First-principles data

Crystal, Space group, Case, Method, Remark, Result
La3Al15Zr5O37, Cc, lattice fixed to that of La3Al15Ti5O37, DFT (PBEsol), doubtful: the cell isn't fully relaxed, lowest optical phonon at the zone centre (negative if imaginary) 34.22 cm⁻¹
C16Co2F24Se8, P-1, -, rVV10, -, volume 14.8 Å³/atom